Compound	Space group	Case	Theory	Remark	Result
BCl$_{3}$/hydroxylated α-Al$_{2}$O$_{3}$(0001), bridging OH density 15.3 nm⁻²	-	coverage 0.73 per nm², intact	r2SCAN+rVV10	a bond of the surface opens	closest bonding distance of adsorbate B to surface O 1.47 Å; shortest donor-H-to-acceptor distance in O-H···Cl hydrogen bonds from the surface 2.11 Å; largest Δd(B-Cl) on adsorption 0.149 Å
one Cl atom replacing one O atom in amorphous In-Zn oxide (In:Zn atomic ratio 1:3)	-	charge -1, as a chloride ion, with two electrons trapped near it, with Cl bonded to In at 2.40 Å, In at 2.55 Å	DFT-r2SCAN	a learned potential made the glass; in a larger cell the conduction band may take its electrons	highest harmonic vibrational frequency of the defect atoms (host fixed) 319 cm-1; QTAIM charge of that Cl atom -0.61 e
Al–Br bond scission of AlBr* to Al* + Br* over Mo(111)	-	-	harmonic transition-state theory on RPBE//rev-vdW-DF2	-	log10 of the forward rate coefficient in s⁻¹ at 200 °C 11.6; log10 of the forward rate coefficient in s⁻¹ at 300 °C 11.7; log10 of the forward rate coefficient in s⁻¹ at 400 °C 11.8; log10(k$_{rev}$/s⁻¹) at 300 °C, per site at unit coverages 8.3; log10 of the reaction probability per incident gas molecule at 300 °C 0.0
COOH/PtSi(011), Si-terminated, axes b < a < c	-	-	RPBE//rev-vdW-DF2	the same calculation in rev-vdW-DF2 missed its lab check	E$_{f}$ [H$_{2}$O(g)/CH$_{4}$(g)/H$_{2}$(g) reference] 1.92 eV
HfZrO$_{4}$	Pc	hydrogen at an interstitial site, an ordered alloy, in the lowest form on its migration path	DFT-r2SCAN	a rival form or path lies close; not checked against measurements	lowest eigenvalue of the elastic dipole tensor in charge state -1, with the Fermi level at the VBM (positive for lattice expansion) -2.0 eV; middle eigenvalue of the elastic dipole tensor, charge state -1, E$_{F}$ at the valence band maximum (positive for lattice expansion) 5.9 eV; highest principal component of the elastic dipole tensor, P$_{max}$ (charge state -1, Fermi level at the valence band maximum, positive for expansion of the host) 9.1 eV
H loss from cyclo[C(CH$_{3}$)CH$_{2}$CH$_{2}$CH$_{2}$CH$_{2}$]* to the surface, giving cyclo[C(CH$_{3}$)CH$_{2}$CH$_{2}$CH$_{2}$CH]* + H*, on Ru(0001)	-	-	harmonic transition-state theory on RPBE//rev-vdW-DF2	-	log10 of the forward rate coefficient in s⁻¹ at 200 °C 11.6; log10 of the forward rate coefficient in s⁻¹ at 300 °C 12.0; log10 of the forward rate coefficient in s⁻¹ at 400 °C 12.2; log10(k$_{rev}$/s⁻¹) at 300 °C, per site at unit coverages 5.5
gas-phase dissociative ionization e⁻ + RuCpCl(CO)2 → RuCp(CO)2⁺ + Cl + 2 e⁻	-	-	r2SCAN-D4//ωB97X-D3(BJ)	not checked against measurements	thermodynamic threshold (T = 0 K) 10.37 eV
elementary step *HCl → *Cl + *H on the Si-terminated (111) surface of CoSi$_{2}$	-	-	r2SCAN+rVV10//rev-vdW-DF2	the same calculation in rev-vdW-DF2 missed its lab check	activation energy from the adsorbed reactant 0.22 eV; E$_{TS}$ − E(gas-phase reactant) 0.00 eV